| Compound | Symmetry | Case | Theory | Remark | Result |
|---|---|---|---|---|---|
| α-cristobalite SiO2(101) with 2.4 OSiMe3 and 2.4 OH per nm² | - | etch step (*O)Si(CH3)3 + HF(g) + MeOH(g) → (*O)SiF(CH3)2 + CH3OH(g) + CH4(g) (HF replacing CH3, with MeOH as the proton's relay), 1.63 nm² cell | transition-state theory on ωB97M-V//r²SCAN+rVV10 | r2SCAN+rVV10 missed its lab check on barriers | log10 k (k in s⁻¹) at 25 °C, starting from the adsorbed state -25.8; log10 k (k in s⁻¹) at 250 °C, starting from the adsorbed state -9.6; log10 k (k in s⁻¹) at 600 °C, starting from the adsorbed state -0.9 |
| slab of Pca2_1 Hf₀.₅Zr₀.₅O₂(111) in contact on both sides with the (111) surface of short-circuited platinum electrodes | - | 6 cation planes thick, ordered alloy, fcc Pt strained to fit the film, abrupt single-domain model, polarization counted from cubic fluorite, with 1/2 O added and 1/2 H added for each outermost cation at its top interface, polarized away from the top interface | TASK on r²SCAN+rVV10 geometries | not checked against measurements; an electrode reconstructed; an electrode reconstructed in the reference capacitor | n-type Schottky barrier shift at the top interface with respect to the stoichiometric case 0.62 eV |
| GaN (gallium mononitride) | - | F–Sc defect pair (Fᵢ–Sc_Ga), spin state with total moment 1 μB for defect charge 0 and 0 μB for defect charge -1 | HSE06 + one-dimensional multiphonon theory | one charge is never the lowest (negative U); other routes probably dominate; such values missed their lab check badly, and real capture can be far faster | electron capture cross section by direct multiphonon emission at 300 K for the defect in charge state 0 6.4e-20 cm²; electron capture cross section by direct multiphonon emission at 150 K for the defect in charge state 0 2.2e-20 cm²; electron capture cross section by direct multiphonon emission at 450 K for the defect in charge state 0 1.4e-19 cm²; Cn (300 K, direct multiphonon capture, defect charge q = 0 before capture) 1.7e-12 cm³/s; apparent activation energy for thermally activated electron capture, from σn(T) near 300 K, capture at charge 0 0.05 eV |
| organosilicate glass (SiCOH) with 25% of the bridging O atoms replaced by CH₂ (Si₃₂C₁₆O₄₈H₃₂ supercell) | - | reaction Si-C + H2S → Si-SH + H-C of one molecule with one Si-C bond, for one representative 1.84 Å Si–C bond, attacked Si coordinated by 3 O and 1 C, leaving C by 2 H and 2 Si, at 110°, 110° and 110° to the breaking bond | rev-vdW-DF2 on r²SCAN+rVV10 geometries | the same calculation in r2SCAN+rVV10 missed its lab check on reaction energies; the glass is a bond-switching model | energy of the product minus that of the free molecule plus the empty glass 0.71 eV |
| reaction Ru(C₆H₆)(chd)* → Ru(cyclo[CCHCHCHCHCH])(chd)* + H* on Ru(0001) precovered with 7.5 CO per nm² | - | 1.59 nm² cell, chd: 1,3-cyclohexadiene | optB88-vdW//rev-vdW-DF2 | the same calculation in rev-vdW-DF2 missed its lab check on clean surfaces' barriers | activation energy from the adsorbed reactant 0.97 eV |
| F-covered monoclinic ZrO₂(1̄11), 18.0 F atoms/nm² | - | reaction Zr* + 4 F* + 2 CO(g) → Zr vacancy + ZrF4(CO)2(g) at a top Zr atom (originally bonded to 6 F; already out on the surface, 6.4 Å from its lattice site), after surface restructuring, in a cell of 1.33 nm² | r²SCAN+rVV10 | not checked against measurements; the surface has many rebuilt forms, and lower ones may exist; the surface is metastable, as it has a lower form | overall reaction energy per atom removed 1.91 eV |
| In in place of one Ta atom 0.9 Å below the N-terminated ε-TaN(10-11) surface | - | In relaxes off the site | r²SCAN+rVV10 on rescaled rev-vdW-DF2 geometries | the same calculation in rev-vdW-DF2 missed its lab check on pure metals; a host atom moved far off its site | substitutional incorporation energy (In source: gaseous InH₃ minus 3/2 H₂, Ta sink: crystalline Ta) 0.10 eV; E_seg (vs. equivalent site 3.3 Å deep, negative when this site is preferred) -2.33 eV |
| interstitial H in amorphous In-W-Zn oxide (In:W:Zn = 3:1:2) | - | 155-atom sample no. 3, Fermi level at the conduction band minimum, against ½H2 | r2SCAN | a learned potential made the glass; not checked against measurements; includes a lasting rearrangement of the glass | formation energy of a hydroxyl with two nearby trapped electrons at the most stable site in charge state -1 -0.36 eV |
| GaAs (gallium monoarsenide) | - | vacancy–Be defect pair (VAs–BeGa), charge +1, spin 1/2, about Cs symmetry, nucleus: As with 4 Ga at 2.45 to 2.47 Å, 2.46 Å from the atom with the most spin, mean of 2 alike | HSE06 | this charge is never the stable one | quadrupole coupling constant e²qQ/h of ⁷⁵As 27.4 MHz; EFG asymmetry parameter η 0.40; net spin within the atom's Voronoi cell 0.039 electrons; integrated s spin density inside the atomic PAW sphere 0.002 electrons; Np↑ − Np↓ in the atom's PAW sphere 0.016 electrons; integrated d spin density inside the atomic PAW sphere 0.001 electrons |
| Hf (hafnium metal) | P6₃/mmc | rhenium impurity atoms dissolved | PBEsol on r²SCAN geometries | the same calculation in r2SCAN missed its lab check on differences between solutes | activation energy for vacancy-mediated diffusion at equilibrium, referenced to the most stable site 3.11 eV |
| fluorinated wurtzite ZnO(0001), with 5.6 bridging F per nm² | - | band of the symmetric Zn-F stretch of F bonded to three Zn (6 modes per cell), 1.1 nm² supercell | rev-vdW-DF2 | not checked against measurements; the slab has an unscreened polarization field; less sure, as it couples to atoms that were held | IR intensity per cell with the field normal to the surface 84 km/mol |
| Ir(111) (clean surface) | - | C atom (in C2H5N; bonded to 3 H and N) of the adsorbed product of the step NMe2* → MeN=CH2* + H* (earlier: NMe2 is adsorbed alone), coverage 0.98 × 10¹⁴ cm⁻² | RPBE ΔSCF on r²SCAN+rVV10 geometries | its lab check passed, but had no case like this; the product may have lower forms | BE(C 1s) relative to the Fermi edge with single-line experimental calibration 284.96 eV |
| A-lanthanum sesquioxide | - | Fe atom occupying a La lattice site (FeLa), charge 0, spin 5/2, about C3v symmetry, nucleus: La with 7 O at 2.33 to 2.74 Å, 3.36 Å from the atom with the most spin, mean of 3 alike | PBEsol on HSE06 geometries | - | net spin within the atom's Voronoi cell 0.006 electrons |
| gaseous BMe(OH) | - | name: hydroxo(methyl)boron | binary-encounter-Bethe (BEB) theory on G0W0 levels//ωB97X-D3(BJ) | not checked against measurements | electron-impact TICS at 8 eV 0.0135 Å²; electron-impact TICS at 10 eV 0.259 Å²; electron-impact TICS at 12 eV 0.484 Å²; electron-impact TICS at 15 eV 0.979 Å²; electron-impact TICS at 20 eV 2.52 Å²; electron-impact TICS at 30 eV 4.79 Å² |
| the aqueous cleavage of the Ge-O bond of GeH2(GeH3)-OH (a cluster model of germanium) by HF | - | 3 further explicit waters, etchant at 1 mol/L, associative path | ωB97M-V/C-PCM//B3LYP-D4 | this method missed its lab check; the change with temperature is unreliable | log₁₀(k_TST/s⁻¹) per bond (80 °C, [etchant] = 1 M) 0.8 |
| a Ga vacancy near the interface of pseudomorphic Al0.25Ga0.75N on GaN(0001) | - | 4.2 Å into the Al0.25Ga0.75N from interface 1, the Ga face, (0001), of GaN against Al0.25Ga0.75N, at a site bonded to 4 N | HISS | one site in one model; the defect moves or rebonds away from this site; not converged with the cell's size; a broken-symmetry spin state; the same calculation in HSE06 missed its lab check | defect effective U parameter centered on charge state +2 -1.00 eV |
| splitting of surface-bound SiH₂Cl₂ into adsorbed SiH₂Cl and one chlorine adatom on the silicon-terminated (112) face of tetragonal WSi₂ precovered with 6.4 bromine atoms per square nanometer | - | 1.24 nm² surface supercell | rev-vdW-DF2 | this method missed its lab check on clean surfaces' barriers; the surface itself rearranges; the layer rearranges into a higher form than its reference, and a lower one may exist; the layer has a lower arrangement that the search missed | Ea of the reverse step, with the products adsorbed apart as the reference 1.81 eV |
| amorphous In-Ga-Zn oxide (In:Ga:Zn = 2:1:1) | - | O atom (bonded to 3 In and 1 Ga; 2.61 Å from the defect) at an O vacancy holding one H (charge -1; as H on metal; the missing O was bonded to 2 In and 1 Ga; nearest metals In at 2.0 Å, In at 2.1 Å, Ga at 2.1 Å, Zn at 2.7 Å and Zn at 3.2 Å) | LAK on r²SCAN geometries | such values missed their lab check; a learned potential made the glass; it may ionize in a larger cell; metals trap two of the electrons, and in HSE06 such forms are almost never as stable as charge +1 | ¹⁷O C_Q -3.59 MHz |
| platinum interstitial in amorphous Si₃N₄ | - | q = 0, average of the lowest-energy sites of the cells | HSE06 on r²SCAN geometries | not checked against measurements; a learned potential made the glass; the guest binds to a flaw of the glass in some cells; the glass settled further in some cells | E_sol (ref. free Pt atom) -3.74 eV |
| a-In-Sn-O (In:Sn = 5:1) containing an H_i defect | - | n = 18 electron-trap sites, EF = E_CBM | r2SCAN | a learned potential made the glass; not checked against measurements | fraction of sites with stable charge state +1 100 % |
| a-Si:H (10% H, H₁₂Si₁₀₈ cell) | - | reaction Si-H + H2S → Si-SH + H2 of one molecule with one Si-H bond, one 1.5 Å Si–H bond chosen for a low-energy product, attacked Si bonded to 1 H and 3 Si, leaving H bonded to 1 Si | r²SCAN on r²SCAN+rVV10 geometries | not checked against measurements; a learned potential made the glass; other bonds change too; some cells of the glass have a lower form | encounter complex energy relative to the infinitely separated molecule and glass 0.02 eV |
| Mg-substituted AlP (F-43m, 1.56% Mg occupancy on the Al site, 3.8×10²⁰ cm⁻³) | - | neutral dopants on a regular lattice, r2SCAN cell of the dopant-free crystal | r2SCAN | not checked against measurements | spin-orbit correction to the Fermi level's depth below the valence band maximum of the undoped host with rigid bands at the same hole density 0.019 eV |
| hydrolytic cleavage of the B–N bond of the BN cluster B(NH₂)₂-NHB(NH₂)₂ in aqueous solution, aided by H₃PO₄ | - | 3 extra explicit H2O, [etchant] = 1 M, associative pathway | PBE0-D3(BJ)/SMD//B3LYP-D4 | this method missed its lab check | ΔG(separated reactants → reactant complex) at 25 °C -10.1 kJ/mol; first transition-state free energy with respect to infinitely separated reactants (boron–oxygen bond formation and hydrogen transfer, 25 °C) 21.4 kJ/mol; ΔG(INT1, adduct) at 25 °C relative to separated reactants -27.3 kJ/mol; TS2 free energy referenced to the free reactants (H-transfer step, T = 25 °C) -28.7 kJ/mol; free energy of intermediate 2 (an adduct) with respect to the isolated reactants at 25 °C -61.0 kJ/mol; Gibbs free energy of TS3 (H transfer) relative to the separated reactants at 25 °C -53.6 kJ/mol |
| Ag (metallic silver) | Fm3̄m | vacancy-assisted Bi migration, substitutional on the Ag site, paired with V_Ag | r2SCAN | - | Bader charge on Bi in the most stable configuration 0.18 e; Bi magnetic moment in the lowest-energy configuration 0 Bohr magnetons; relaxation volume Ω_rel of the lowest-energy state 5.9 Å3; shortest Bi–Ag interatomic distance in the most stable configuration 2.92 Å |
| added chlorine atom in amorphous Ti₃₅Al₁₅N₅₀ | - | averaged over supercells, no ZPE correction | PBEsol on rescaled r²SCAN geometries | not checked against measurements; the glass itself settled at a site, which makes this unsure; the glass itself settled at a saddle, which makes this unsure; a cell of the glass isn't fully settled; the settled glass's own saddles weren't calculated, which makes the barrier unsure; a most stable site has a host atom moved to another place, and a lower one may have been missed; one hop may have a higher saddle; an unconverged hop may be higher; leaves out a cell with no converged saddle; for H in metallic glasses such barriers are mostly above the measured ones; a learned potential made the glass | activation energy of the diffusion coefficient 3.91 eV |
| SiO₂ on Si₀.₇₅Ge₀.₂₅(001) pseudomorphic to Si | - | Si atom (bonded to 1 H at 1.56 Å and 3 Si at 2.33 to 2.34 Å; bonded to the added H; 7.7 Å into the Si0.75Ge0.25 from the interface) at interstitial H (charge +1; 6.8 Å into the Si0.75Ge0.25 from the interface) in a stack | HSE06 ΔSCF | atoms' shifts narrowly missed their lab check; one small model of the interface; the alloy is an ordered stand-in; the frozen core made Si's shifts 12% too large in test molecules | Si 2p chemical shift relative to the same atom in the absence of the defect 0.93 eV |
| ScAl7N8 | Cm | Au on Sc's site, an ordered alloy | HSE06 | - | ZPL (h⁺ capture at q = -2) 2.80 eV; dFC (hole capture, initial charge state -2) 0.51 eV; mean phonon energy ħω for hole capture at q = -2 81 meV; lower bound on the Huang–Rhys factor S for hole capture in charge state -2 6.3; classical activation barrier to radiationless hole capture at a centre of charge -2 2.60 eV; emission peak energy for radiative hole capture in charge state -2 2.29 eV |
| MoCl adsorbed on Si-terminated Mo3Si(110) precovered with 5.9 O per nm² | - | 1.35 nm² cell | RPBE//rev-vdW-DF2 | the same calculation in rev-vdW-DF2 missed its lab check on clean surfaces | formation energy relative to Mo(s), HCl(g) and H₂(g) -0.77 eV; coverage-induced change in adsorption energy from the clean surface (positive if weaker) -0.12 eV |
| an extra W atom in organosilicate glass (SiCOH) with two methyl groups to three Si | - | charge +1, mean over cells' lowest sites | r2SCAN | the glass is a bond-switching model | QTAIM charge of W 1.67 e; total magnetisation 2 Bohr magnetons |
| a-In–Ga–Zn–O with cation ratio In:Ga:Zn = 3:2:1 | - | O atom (bonded to 2 In and 1 Zn at 1.92 to 2.12 Å), pristine structure from quench run 3 | r2SCAN | such values missed their lab check; a learned potential made the glass | ¹⁷O C_Q 3.41 MHz; EFG asymmetry parameter η 0.58 |
| the reaction Al(CH3)2* + ZrCl4* → Al(CH3)2Cl* + ZrCl3* on Al-terminated D023-ZrAl3(110) | - | - | RPBE//rev-vdW-DF2 | this method puts whole depositions too far uphill | reaction energy with each species adsorbed separately 0.41 eV |
| VN | P-6m2 | interstitial Au | r2SCAN | not checked against measurements; it pushes an atom of V off its site | E_sol(Au) vs. bulk Au 15.95 eV |